Crystal; Space group; System; Theory; Remark; Result
6R-tantalum diselenide; -; Se-site P (site 4 of 4), 6.25% P; r²SCAN+D3(BJ); -; "lattice constant a 3.466 Å; length of lattice vector c 37.53 Å; average distance from the impurity site to the 3 nearest atoms 2.439 Å; change in average atomic volume -0.898 %"
Sr2AuGe3; Fmmm; neutral Sr vacancy (next to 4 Au and 8 Ge), 24-atom cell, from the pure elements; DFT-PBEsol; -; formation enthalpy 3.2 eV
orthorhombic rubidium lithium oxide (RbLiO); Pnma, no. 62; O-site S, 1 in 8; DFT-PBEsol; -; "calculated largest gap near EF 2.334 eV; calculated energy gap between occupied and unoccupied states 2.334 eV"
cubic intermetallic IrPd₇; Fm3̄m, no. 225; neutral Pd vacancy defect (next to 2 Ir and 10 Pd), 32-atom cell; DFT-PBEsol; -; N(E) within ~0.4 eV of EF 1.581 states/eV per atom
monoclinic ScInGe₂O₇; C2, no. 5; neutral O vacancy defect (site 1 of 4), 33-atom cell, from the pure elements; N12; doubtful: it includes the strain energy of another functional's geometry; formation enthalpy 3.7 eV
rhombohedral intermetallic RhCo₃Pt; R3m, no. 160; -; PBEsol+DMFT; -; "largest persistent d-electron local moment in the paramagnet 1.105 Bohr magnetons; max. instantaneous d moment 1.729 Bohr magnetons; mass enhancement factor 2.437"
orthorhombic intermetallic WNi₂; Immm, no. 71; (110) facet, 4.2 Å film; HISS; -; calculated energy gap 0.0 eV
intermetallic Mg₆MnGa₂; -; (101̄0)-cut slab, about 14 Å thick (on the ordered crystal's own axes); HSE12s; not the ground state; net magnetization 0.5 μ_B/atom
CoPd2Ge5Sb3; P1; -; DFT-r2SCAN; doubtful: the cell and its end members may not have kept one structure; CoPd₂Sb₈–CoPd₂Ge₈ mixing energy (P1̄ endmembers as reference) 41.63 meV/atom
monoclinic intermetallic Ti₇Mn₂; C2/m, no. 12; (001) facet, 17.9 Å film; DFT-PBEsol; -; surface energy 1.9 J/m²
monoclinic vanadium chromium sulfide (V₂CrS₆); C2/m, no. 12; freestanding sheet, 1 layer; DFT (LDA); -; net magnetization 0.2 μ_B/atom
tetragonal hafnium telluride (Hf₃Te₂); I4/mmm, no. 139; freestanding sheet, 2 layers; HISS; -; work function Φ 4.1 eV
RuWO5; Pmma; (110) surface, 4.0 Å film; DFT-PBEsol; -; surface energy 1.4 J/m²
triclinic Ga₈Se₃S₅; P1, no. 1; neutral Ga vacancy defect (site 3 of 8), 32-atom cell, from the pure elements; PET-OMat-S (machine-learned potential); doubtful: it includes the strain energy of another functional's geometry; formation enthalpy 2.0 eV
rhombohedral bismuth lead tin oxide (Bi₂PbSnO₆); R3, no. 146; -; DFT-r2SCAN; -; ΔHf -1.4 eV/atom
rhombohedral barium molybdenum fluoride (BaMoF₆); R3̄m, no. 166; (112̄0) facet, 3.7 Å film; DFT-r2SCAN; -; surface energy 0.2 J/m²